The reaction O-[C4H12NSi]* + HfCp(NMe2)3 → O-Hf(C5H5)(NMe2)2* + [C4H12NSi]NMe2 (HfCp(NMe2)3 = (cyclopentadienyl)tris(dimethylamido)hafnium) at a full inhibitor layer of bis(dimethylamino)dimethylsilane (bound by SiMe2(NMe2)2 + H* → SiC4H12N* + C2H7N; 2.1 per nm²), less one molecule per cell, on a-SiO₂ slab with 4.1 surface OH per nm² (1.45 nm² cell) was studied in r²SCAN+rVV10 (remark: one patch of a glass that a learned potential made; the reference layer relaxed to a lower form; the slab has a lower form), where its partial charge of the reacting O atom at the transition state from Bader analysis equals -1.68 e, its partial charge of the reacting Si atom at the transition state from Bader analysis equals 3.05 e, its partial charge of the reacting Hf atom at the transition state from Bader analysis equals 2.36 e and its partial charge of the reacting N atom at the transition state from Bader analysis equals -1.28 e.